Simulation summary

RuCu4 (R-3m, no. 166) by DFT-PBEsol → E_form 0.13 eV per atom
CdIn4As4O (R3m) by DFT-r2SCAN → E_form -0.48 eV per atom
ScInGa2O6 (P-3m1) by DFT (LDA) → E_form -2.50 eV per atom
TlMgLaMoO6 (F-43m, no. 216) by DFT (LDA) (remark: doubtful: it includes the strain energy of another functional's geometry) → E_form -2.58 eV per atom
Mg5Se4Te (I-4m2) by DFT-PBEsol → E_form -1.13 eV per atom
Ba2CuB6O12 (R-3, no. 148) by rev-vdW-DF2 (remark: doubtful: it includes the strain energy of another functional's geometry) → E_form -2.56 eV per atom
MgSc4P4O (P-43m, no. 215) by DFT-PBEsol → E_form -1.23 eV per atom
TaNb3As2N2 (Cm, no. 8) by DFT-PBEsol → E_form -0.79 eV per atom
MnZnTe2 (P-4m2, no. 115) by DFT-PBEsol (remark: not the ground state) → E_form -0.12 eV per atom
Sc2GaN3 (P63/mmc) by DFT-r2SCAN → E_form -1.46 eV per atom
CdMn3Te4 (P-3m1) by r2SCAN+rVV10 (remark: not the ground state; doubtful: it includes the strain energy of another functional's geometry) → E_form -0.41 eV per atom
Ru2CoNiGe4 (R-3m) by DFT-PBEsol → E_form -0.10 eV per atom